CaMg2 intermetallic (space group #227) was studied in DFT (r2SCAN), where its electrical resistivity of a square nanowire 8 nm wide at room temperature (r2SCAN, with any SOC correction) equals 27.6 μΩ-cm, its electron Drude lifetime τD at room temperature from r2SCAN, with spin–orbit correction if any equals 18.8 fs, its ρph(77 K) from Ziman's formula (r2SCAN, with any SOC correction) equals 1.31 μΩ-cm, its plasma energy ħω_p calculated with r2SCAN, including any SOC shift equals 5.28 eV, its phonon-limited TCR at room temperature (r2SCAN, including any SOC correction) equals 0.367 % per K and its resistivity anisotropy ρ_max/ρ_min (r2SCAN, with any spin-orbit correction) equals 1.00.
Within DFT (r2SCAN), Zr2BS (space group #194) (spin-orbit: if heavy) is found to have an electrical resistivity of a square nanowire 8 nm wide at room temperature (r2SCAN, with any SOC correction) of 29.9 μΩ-cm.
CuAl3Se (copper aluminum selenide) (space group #166) (spin-orbit: if heavy) was studied in DFT (r2SCAN), where its electrical resistivity of a square nanowire 8 nm wide at room temperature (r2SCAN, with any SOC correction) equals 80.9 μΩ-cm.
Ti4Ag9C3 (titanium silver carbide) (space group #166) (spin-orbit: if heavy) was studied in DFT (r2SCAN), where its electrical resistivity of a square nanowire 8 nm wide at room temperature (r2SCAN, with any SOC correction) equals 16.5 μΩ-cm.
ZrTi2B4C (space group #166) (spin-orbit: if heavy) was studied in DFT (r2SCAN), where its electrical resistivity of a square nanowire 8 nm wide at room temperature (r2SCAN, with any SOC correction) equals 34.3 μΩ-cm.
Within DFT (r2SCAN), Ca2YCu2Si2S (space group R-3m) is found to have an electrical resistivity of a square nanowire 8 nm wide at room temperature (r2SCAN, with any SOC correction) of 32.0 μΩ-cm, an electron Drude lifetime τD at room temperature from r2SCAN, with spin–orbit correction if any of 16.7 fs, a ρph(77 K) from Ziman's formula (r2SCAN, with any SOC correction) of 3.25 μΩ-cm, a plasma energy ħω_p calculated with r2SCAN, including any SOC shift of 3.40 eV, a phonon-limited TCR at room temperature (r2SCAN, including any SOC correction) of 0.382 % per K and an electrical resistivity anisotropy ratio (max/min) of 96.73.
Y3Ga4Se (yttrium gallium selenide) (space group #166) (spin-orbit: if heavy) was studied in DFT (r2SCAN), where its electrical resistivity of a square nanowire 8 nm wide at room temperature (r2SCAN, with any SOC correction) equals 64.1 μΩ-cm.
Within DFT (r2SCAN), Sc2In2N (scandium indium nitride) (space group #166) is found to have an electrical resistivity of a square nanowire 8 nm wide at room temperature (r2SCAN, with any SOC correction) of 24.1 μΩ-cm, an electron Drude lifetime τD at room temperature from r2SCAN, with spin–orbit correction if any of 8.8 fs, a ρph(77 K) from Ziman's formula (r2SCAN, with any SOC correction) of 3.54 μΩ-cm, a plasma energy ħω_p calculated with r2SCAN, including any SOC shift of 5.04 eV, a phonon-limited temperature coefficient of resistivity α (300 K) of 0.377 % per K and a resistivity anisotropy ρ_max/ρ_min (r2SCAN, with any spin-orbit correction) of 5.35.